Formula, Symmetry, System, Theory, Remark, Result
alpha-gallium nitride, -, "defect pair of interstitial H and a Mn atom occupying a Ga lattice site, total magnetic moment 4 μB for q = +1 and 5 μB for q = 0", DD-r2SCAN + one-dimensional multiphonon theory with HSE06 coupling, "other routes probably dominate; such values missed their lab check badly, and real capture can be far faster", direct MPE electron capture cross section at 300 K (initial charge +1) 3.7e-22 cm²
rock-salt magnesium oxide, -, "defect pair of a Ga atom occupying a Mg lattice site and a B atom occupying a Mg lattice site, energetically preferred configuration in each charge state", hybrid DFT (HSE06), not checked against measurements, "defect level E(+2/0) − Ev, hydrostatic strain with ΔV/V₀ = -1.5% 5.191 eV; defect level E(+2/0) − Ev, hydrostatic strain with ΔV/V₀ = +1.5% 5.014 eV; thermodynamic transition level +2/0 above the valence band edge for -2% biaxial strain on (001), in the most stable defect orientation 5.159 eV; thermodynamic transition level +2/0 above the valence band edge for +2% biaxial strain on (001), in the most stable defect orientation 4.888 eV; CTL (+2/0) from the valence band edge at -1% strain, [110] uniaxial loading, most favourable orientation 5.061 eV; CTL (+2/0) from the valence band edge at +1% strain, [110] uniaxial loading, most favourable orientation 5.007 eV"
single Ru adatom at a close-packed step of Ag(100), -, -, transition-state theory on RPBE with r2SCAN+rVV10's prefactor, "the same calculation in r2SCAN+rVV10 missed its lab check on barriers; the adatom is metastable, as it's lower once it enters or rearranges the surface", "jump rate per path parallel to the step at its foot, 25 °C 160000 s⁻¹; jump rate per path parallel to the step at its foot, 100 °C 4.7e+06 s⁻¹; jump rate per path parallel to the step at its foot, 250 °C 2.3e+08 s⁻¹; jump rate per path parallel to the step at its foot, 400 °C 2e+09 s⁻¹"
"bare 2×2-reconstructed Si(111) containing adatoms and rest atoms, following chlorine adsorption to 5.2 × 10¹⁴ cm⁻²", -, "reaction Cl(g) → Cl(surface), 1.53 nm² surface cell", RPBE//r2SCAN+rVV10, "r2SCAN+rVV10 missed its lab check on metals; a rebuilt layer, which a real surface needn't reach", "integral reaction energy at this coverage, averaged from zero coverage -3.55 eV"
tantalum arsenide, I4₁md, "free-standing (001) slab, 1.17 nm thick,, asymmetric slab of 8 atomic layers, ordered N adlayer (8.4 atoms/nm²) on the Ta-terminated top surface", PBEsol on rescaled r2SCAN geometries, -, N(EF) per atom of the conductor 0.439 states/(eV atom)
ordered Ga₀.₈₇₅Al₀.₁₂₅As, F-43m, "Cr atom occupying an Al lattice site, alloy with an ordered atomic arrangement", hybrid DFT (HSE06), -, "shortest Cr–As separation, defect charge +1 2.44 angstrom; displacement of Cr from the lattice site in charge state +1 0.06 angstrom; shortest Cr–As separation, defect charge 0 2.46 angstrom; displacement of Cr from the lattice site in charge state 0 0.04 angstrom; shortest Cr–As separation, defect charge -1 2.47 angstrom; displacement of Cr from the lattice site in charge state -1 0.05 angstrom"
"H adsorbed on clean GaAs(110), coverage 4.4 nm⁻²", -, 1.35 nm² surface cell, r2SCAN+rVV10, this method missed its lab check on level shifts, "change in vacuum level on surface modification, aligned to the potential in the slab interior -0.15 eV"
wurtzite aluminum nitride, P6₃mc, "Ni atom occupying an Al lattice site, q = -1, S = 2/2, without phonon–carrier scattering, n_def = 1×10²⁰ cm⁻³", r2SCAN + T-matrix and Boltzmann transport, this method missed its lab check on dopants that give free carriers; the defect's scattering is probably a little low; leaves out scattering by the defect's spin or reorientation, average phonon-defect scattering rate at 2 THz 2.6 ns⁻¹; average phonon-defect scattering rate at 3 THz 45 ns⁻¹; average phonon-defect scattering rate at 4 THz 200 ns⁻¹; average phonon-defect scattering rate at 6 THz 120 ns⁻¹; average phonon-defect scattering rate at 8 THz 89 ns⁻¹; average phonon-defect scattering rate at 12 THz 99 ns⁻¹
"In-Ga-Zn oxide (amorphous, 2:3:1 metal atomic ratio)", -, "O atom (bonded to 2 In and 1 Ga at 1.81 to 2.14 Å), pristine structure from quench run 3", HSE06 on r2SCAN geometries, such values missed their lab check; a learned potential made the glass, C_Q (e²qQ/h) of ¹⁷O 5.25 MHz
rutile titanium dioxide, -, "Re atom occupying a Ti lattice site, total magnetic moment 0 μB for q = +3 and 1 μB for q = +2", HSE06 + one-dimensional multiphonon theory, "depends on the cell's size; the host also self-traps holes; other routes probably dominate; such values missed their lab check badly, and real capture can be far faster", "hole trapping cross-section at 300 K, direct multiphonon mechanism, trap charge +2 before capture 3.4e-20 cm²; hole trapping cross-section at 150 K, direct multiphonon mechanism, trap charge +2 before capture 1.9e-20 cm²; hole trapping cross-section at 450 K, direct multiphonon mechanism, trap charge +2 before capture 6.4e-20 cm²; hole capture coefficient Cp at 300 K by direct multiphonon capture, initial charge state +2 2.4e-13 cm³/s; Ea(σp) near 300 K, q = +2 before capture 0.04 eV"
4H-silicon carbide, P6₃mc, "defect pair of a F atom occupying a C lattice site and a C-on-Si antisite defect, on a hexagonal Si lattice site and a quasi-cubic C lattice site, total spin moment 0 μB in the +1 charge state and 1 μB in the 0 charge state", hybrid DFT (HSE06), may be a broken-symmetry spin state; one vibration describes it poorly; such values missed their lab check, "S (q = +1, from the q = 0 geometry) 18; effective vibrational quantum ħΩ at charge +1 along the generalized coordinate Q between charge states +1 and 0 31 meV; S (q = 0, from the q = +1 geometry) 21; effective vibrational quantum ħΩ at charge 0 along the generalized coordinate Q between charge states +1 and 0 32 meV"
the aqueous oxidation of the Ge-Ge bond of GeH2(OH)-GeH3 (a cluster model of germanium) by H2O2 with HCl, -, "3 further explicit waters, etchant at 1 mol/L, its parts already together, multistep oxidation", B3LYP-D4/C-PCM, this method missed its lab check; ωB97M-V's barriers for Ge and SiGe are far above those from measured etch rates, Gibbs free energy at 25 °C of the upper point relative to the lower point (points taken from the ωB97M-V barrier) 90.9 kJ/mol
clean (100) surface of TiN, -, "surface Ti atom (bonded to 5 N, and to Al of the adsorbate; 0.1 Å below the adsorbate-free surface's top heavy atom) beside the adsorbed product of the step AlMe2Cl → AlMeCl* + Me*, θ = 0.86 nm⁻²", RPBE ΔSCF on r2SCAN+rVV10 geometries, "its lab check passed, but had no case like this; the program warned about the relaxation's electronic state; its calibration, in a metal, may not carry over; the product may have lower forms", "binding energy of the Ti 2p3/2 photoemission line (zero at the Fermi level, calibrated using one measured line) 454.61 eV"
a-In-Ga-O (cation ratio In:Ga = 1:5), -, "In atom (bonded to 5 O at 2.06 to 2.21 Å), pristine structure from quench run 5", DFT (r2SCAN), "such values missed their lab check, which had only other elements; a learned potential made the glass", nuclear quadrupole interaction constant C_Q(¹¹⁵In) -223 MHz; EFG asymmetry parameter η 0.65
"chlorinated monoclinic HfO2(-111), with 2.3 terminal Cl and 6.9 bridging Cl per nm²", -, "recoil ejection of HfCl3 from the surface, kick along the outward normal to the group HfCl3 as a whole with ligands that it shared with its neighbours, which has 4 Hf-O and 5 Cl-Hf bonds to the surface and whose Hf lies 2.16 Å below the highest atom, 1.31 nm² cell at 0 K, one trajectory after a recoil of 17.21 eV", r2SCAN molecular dynamics, "may be off, as the trajectory didn't conserve energy well", kinetic energy of HfCl₃ along the surface normal at t = 15.9 fs 14.85 eV; kinetic energy of HfCl₃ along the surface normal at t = 32.57 fs 11.66 eV; kinetic energy of HfCl₃ along the surface normal at t = 52.89 fs 9.31 eV; kinetic energy of HfCl₃ along the surface normal at t = 73.44 fs 7.30 eV; kinetic energy of HfCl₃ along the surface normal at t = 97.57 fs 5.29 eV; kinetic energy of HfCl₃ along the surface normal at t = 124.53 fs 3.72 eV
"ZnTe:Li (F-43m, [Li] = 1.1×10²¹ cm⁻³, 6.25% of the Zn sublattice)", -, "regular array of uncharged dopant atoms, r2SCAN+rVV10-optimized cell of the undoped host, spin-orbit effects omitted", LAK on r2SCAN geometries, not checked against measurements, impurity potential seen by holes 0.23 eV from EV at a crystal momentum transfer of 0.73 Å⁻¹ (rms matrix element × V_cell) 35 eV Å³
orthorhombic (Pca2_1) Hf₀.₅Zr₀.₅O₂(001) ferroelectric capacitor with Ag(110) electrodes at zero bias, -, "8 cation layers thick, ordered cation sublattice, fcc Ag matched to the film's in-plane cell, single-domain model with abrupt interfaces, polarization taken relative to cubic fluorite, P-head interface", r2SCAN+rVV10, not checked against measurements; the electrode is strained by up to 6.8%; an electrode reconstructed, area-normalised count of contacts from film oxygen to electrode silver 3.8 per nm²; shortest O(film)–Ag(electrode) distance 2.36 angstrom; average O(film)–Ag(electrode) contact distance 2.40 angstrom; area-normalised count of contacts from film zirconium to electrode silver 13.9 per nm²; shortest Zr(film)–Ag(electrode) distance 2.93 angstrom; average Zr(film)–Ag(electrode) contact distance 3.42 angstrom
"bare tetragonal SrTiO3(001), SrO-ended", -, "ordered monolayer of the sulfonic acid C6H6O3S (R-SO3H → RSO3* + H*, R = phenyl, H* on a surface anion), molecules packed at 3.3 per nm², 1 to a cell", rev-vdW-DF2, -, mean number of adsorbate–substrate bonds 5 per molecule; average adsorbate–substrate bond length d(O–Sr) 2.82 angstrom
gas-phase dissociation Y(NH2)(NEtMe)2 → Y(NEtMe)2 + NH2, -, -, B2GP-PLYP-D3(BJ)//ωB97X-D3(BJ), not checked against measurements, bond dissociation energy at 0 K 4.16 eV
RuCp2 adsorbed on Ru(0001) precovered with 10.1 O per nm², -, surface cell area 1.59 nm², r2SCAN+rVV10//rev-vdW-DF2, the same calculation in rev-vdW-DF2 missed its lab check on clean surfaces, binding energy to the surface (negative if bound) -1.30 eV; ΔΔE_ads vs. clean surface (positive = weaker binding) 0.13 eV
inward diffusion of P at the Al/Ir-terminated IrAl(110) surface, -, "2.0 P atoms/nm², from its most stable site on the surface to that 2.15 to 4.3 Å deep", r2SCAN+rVV10 + harmonic transition-state theory on rescaled rev-vdW-DF2 geometries and vibrations, "not checked against measurements; a whole plane shifted sideways, so it may depend on the slab's size; a lower route may have been missed; rough, as the saddle is mainly a motion of other atoms; the saddle leads to a state with a displaced host atom", common logarithm of the first-order rate constant (s⁻¹) at 200 °C -60.1; common logarithm of the first-order rate constant (s⁻¹) at 300 °C -47.4; common logarithm of the first-order rate constant (s⁻¹) at 400 °C -38.5
pristine Co(0001) surface, -, "reaction Br* + H* → HBr (ligand's removal by adsorbed hydrogen; following HBr → Br* + H*), 0.84 nm² surface cell", RPBE//r2SCAN+rVV10, not checked against measurements; a higher saddle may lie on the way; a lower path may exist, "forward reaction barrier, Ea,fwd 1.74 eV; energy barrier of the reverse surface reaction, from adsorbed products 0.01 eV; max(Ej − Ei) over all states i and later states j of the reaction path, including the desorbed state 1.74 eV"
V_O–S pair near the orthorhombic Hf₀.₅Zr₀.₅O₂(100)/amorphous SiO₂ heterointerface, -, "0.3 Å deep in the o-phase Hf₀.₅Zr₀.₅O₂, relative to interface 1", hybrid DFT (HSE06), one site in one model; a metastable level; this method missed its lab check, thermodynamic transition level (+2/+1) with respect to the valence band maximum of orthorhombic Hf₀.₅Zr₀.₅O₂ 2.97 eV; thermodynamic transition level (+1/0) with respect to the valence band maximum of orthorhombic Hf₀.₅Zr₀.₅O₂ 2.17 eV
the reaction OH* → H* + O* on Al/Rh-terminated RhAl(110) precovered with 5.9 Al(CH3) per nm², -, 1.01 nm² cell, harmonic transition-state theory on RPBE//rev-vdW-DF2, "the surface itself rearranges; the layer rearranges into a higher form than its reference, and a lower one may exist; only an estimate, as no saddle converged", "200 °C forward rate constant, log10(k/s⁻¹) -7.0; 300 °C forward rate constant, log10(k/s⁻¹) -3.5; 400 °C forward rate constant, log10(k/s⁻¹) -1.1"